DFT results

We ran HSE03 on the (11-20) facet of silver hydrogen difluoride (AgHF2) [R-3m, #166] (9.3 Å thick film) and found that its ionization energy is 7.0 eV.
When the SnSiGe2(110) surface [I-42d, #122] (4.2 Å slab, dangling bonds saturated with H) is calculated with DFT (r2SCAN), the ionization energy is 5.1 eV.
We ran SCAN on the GeSi2(11-20) surface [P-3m1, #164] (5.8 Å slab, dangling bonds saturated with H) and found that its ionization energy is 5.0 eV.
We ran HSE06@PBE on the Pb2SSe(11-20) surface [R-3m, #166] (8.5 Å thick film) and found that its ionization energy is 5.0 eV.